Computed values

With r2SCAN+rVV10//rev-vdW-DF2, we obtain for the reaction CH3CH* → CH2CH* + H* on Rh(211) (remark: not checked against measurements; the slab's lower magnetic state isn't used) a reaction energy (each species adsorbed separately) of -0.31 eV.

Calculations on the gas-phase reaction AlH2(NEtMe) → AlH3 + MeN=CHMe with transition-state theory on CCSD(T)//PBE0-D3(BJ) (remark: not checked against measurements; the saddle lies below the separated products) yield a log10 of the high-pressure rate constant in s⁻¹ (200 °C) of -3.6, a log10 of the high-pressure rate constant in s⁻¹ (300 °C) of -0.7 and a log10 of the high-pressure rate constant in s⁻¹ (400 °C) of 1.4.